Simulation summary

Q: What does RPBE ΔSCF on r2SCAN+rVV10 geometries give for a surface Ta atom (bonded to 10 Ta, and to N of the adsorbate; level with the adsorbate-free surface's top heavy atom; one of 2 alike) beside the adsorbed product of the step NH3 → NH2* + H* (NH3 dissociates at a bond to H) on bare Ta(110) (coverage 0.81 per nm²) (remark: the product may have lower forms)?
A: The BE(Ta 4f7/2) relative to the Fermi edge with single-line experimental calibration is 22.04 eV and the binding energy offset of the tantalum 4f7/2 photoemission peak from the substrate's own peak is 0.48 eV.

Q: What does PBEsol ΔSCF on r2SCAN+rVV10 geometries give for a surface Ta atom (bonded to 5 N, and to O of the adsorbate; 0.6 Å below the adsorbate-free surface's top heavy atom; one of 2 alike) beside intact adsorbed CF3COOH on bare cubic TaN(100), distorted (coverage 0.65 per nm²) (remark: its lab check passed, but had no case like this; the thin slab distorts; the surface is metastable, as it has a lower form; the slab is probably too thin, so it may be 0.4 eV off; its calibration, in a metal, may not carry over)?
A: The BE(Ta 4f7/2) relative to the Fermi edge with single-line experimental calibration is 23.93 eV.

Q: What does PBEsol ΔSCF on r2SCAN+rVV10 geometries give for a surface Ta atom (bonded to 6 O; 3.8 Å below the adsorbate-free surface's top heavy atom) beside intact adsorbed MoO2Cl2 on amorphous Ta2O5 surface at a coverage of 4.7 OH per nm² (coverage 0.79 per nm²) (remark: its lab check passed, but had no case like this; one small patch, and a learned potential made the glass; the surface is metastable, as it has a lower form; its calibration, in a metal, may not carry over; less sure for a transition metal in a compound)?
A: The binding energy E_b of the tantalum 4f7/2 level with respect to the vacuum level of the surface without adsorbates (calibrated to one measured line) is 30.37 eV.

Task: estimate the HSE06 ΔSCF on r2SCAN+rVV10 geometries result for a Ta atom (bonded to 5 Cl, and to O of the surface) of intact adsorbed TaCl5 on clean monoclinic HfO2(-111) slab (coverage 0.76 per nm²) (remark: its lab check passed, but had no case like this; its calibration, in a metal, may not carry over; less sure for a transition metal in a compound).
Answer: binding energy E_b of the tantalum 4f7/2 level with respect to the vacuum level of the surface without adsorbates (calibrated to one measured line) 32.16 eV

Q: What does PBEsol ΔSCF on r2SCAN+rVV10 geometries give for a Ta atom (in H7N3Ta; bonded to 3 N, and to 2 N of the surface) of the adsorbed product of the step N-H* + N-Ta(NH2)4* → (N)2Ta(NH2)3* + NH3 (earlier: TaCl5 binds at N-H and loses Cl as HCl, then NH3 replaces the grafted group's Cl with NH2, releasing HCl (four times)) on (NH2 + H)/AlN(10-10) (one Al-NH2 bond per top Al, one N-H bond per top N) (coverage 1.08 per nm²) (remark: its lab check passed, but had no case like this; one NH2 had gained or lost an atom beforehand, which the equation doesn't show; its calibration, in a metal, may not carry over; the product may have lower forms; less sure for a transition metal in a compound)?
A: The binding energy E_b of the tantalum 4f7/2 level with respect to the vacuum level of the surface without adsorbates (calibrated to one measured line) is 27.93 eV.

Q: What does HSE06 ΔSCF on r2SCAN+rVV10 geometries give for a Ta atom (in Br5Ta; bonded to 5 Br, and to O of the surface) of reacted TaBr5 (turned into Br5HOTa (with OH from the slab, with no bond to the surface)) on hydroxylated α-Al2O3 (0001) facet with bridge-bonded OH at a surface concentration of 15.3/nm² (coverage 0.73 per nm²) (remark: its lab check passed, but had no case like this; its calibration, in a metal, may not carry over; other products may be lower; less sure, as electrons probably drifted into a level that the hole pulls down; less sure for a transition metal in a compound)?
A: The binding energy E_b of the tantalum 4f7/2 level with respect to the vacuum level of the surface without adsorbates (calibrated to one measured line) is 30.67 eV.

Q: What does PBEsol ΔSCF on r2SCAN+rVV10 geometries give for a Ta atom (in C16H40N4Ta, which has no bond to the surface; bonded to 4 N) of reacted Ta(NtBu)(NEt2)3 (turned into C16H40N4Ta (with H from the slab, with no bond to the surface)) on Ru(0001), with a full layer of H in fcc hollows (coverage 0.63 per nm²) (remark: its lab check passed, but had no case like this; its calibration, in a metal, may not carry over; other products may be lower; a charge-transfer final state, so the main line may lie higher; less sure for a transition metal in a compound)?
A: The BE(Ta 4f7/2) relative to the Fermi edge with single-line experimental calibration is 24.48 eV.